With r2SCAN, we obtain for orthorhombic Rb2Au2Ga [Cmcm] a magnetic moment of 0.00 μB/atom.
With PBE, we obtain for cubic BaMnVF6 [F-43m] a formation energy of -2.86 eV/atom.